At the RPA+ on HSE06's orbitals level, Hf_i migration in boron nitride (zinc-blende, doubly positive) (remark: this method missed its lab check) shows a three-dimensional diffusion barrier of 3.83 eV. At the RPA+ on r2SCAN's orbitals level, N_i migration in magnesium oxide (rock-salt, singly positive, unpaired electrons: 2) (remark: this method missed its lab check) shows a three-dimensional diffusion barrier of 2.41 eV. According to hybrid DFT (HSE06), V_Al-mediated Zr_Al diffusion in cubic aluminum arsenide in F-43m (zinc-blende, doubly negative) has a three-dimensional migration energy of 1.97 eV and a highest transition-state energy among solute hops of 0.40 eV. At the DFT (r2SCAN) level, V_Ni-mediated Zr_Ni diffusion in cubic nickel in Fm-3m (fcc) shows a three-dimensional migration energy of 1.42 eV, a highest transition-state energy among solute hops of 0.18 eV, an Ea for diffusion of 2.45 eV, a vacancy formation energy of 1.52 eV and a binding energy between a solute atom and a vacancy (positive if favourable) of 0.48 eV. According to RPA+ on r2SCAN's orbitals, H_i migration in lanthanum aluminate (rhombohedral, singly positive) (remark: this method missed its lab check) has a three-dimensional diffusion barrier of 0.22 eV. According to RPA+ on HSE06's orbitals, V_Ti-mediated Hf_Ti diffusion in titanium dioxide (rutile, net charge -4) (remark: this method missed its lab check) has a migration energy barrier in the [0 0 1] direction of 2.54 eV. According to CCSD(T) embedded in RPA+, Ni migration by the interstitial mechanism in WSe2 (bulk 2H, charge 0) (remark: It changes RPA+ by unusually much, and no larger region or basis confirmed that; this method missed its lab check) has a migration energy within the (0 0 1) plane of 1.40 eV. According to HSE06 on a learned potential's paths, V_Al migration in hexagonal Al4SiC4 in P6_3mc (ion charge: 3, path: the easiest) has a diffusion barrier of 1.32 eV. At the hybrid DFT (HSE06) level, Ru_i migration in trigonal lanthanum oxide in P-3m1 (hexagonal, doubly positive) (remark: If the spin changes on the way, to 2 unpaired electrons, the barrier in r2SCAN could be as low as 2.71 eV; If the spin changes on the way, to 2 unpaired electrons, the barrier in HSE06 could be as low as 2.69 eV) shows a migration barrier within the (0 0 1) plane of 3.24 eV. According to hybrid DFT (HSE06), Ag migration by the interstitial mechanism in In2O3 in Ia-3 (bixbyite, charge +1) has a three-dimensional migration energy of 1.19 eV. According to RPA+ on r2SCAN's orbitals, Cr migration by the interstitial mechanism in Ge (diamond-cubic, charge +1, unpaired electrons: 5) has a three-dimensional diffusion barrier of 0.40 eV. According to r2SCAN on a learned potential's paths, O_i migration in monoclinic Ti6C5O in C2/m (path: the easiest) has a diffusion barrier of 0.63 eV.